DFT results

crystal; space group; system; method; formation energy [eV atom⁻¹]
CaNi2Zn3; No. 191; no spin; r2SCAN; -0.31
LiMn2Se4Sn; No. 121; -; PBE; -0.54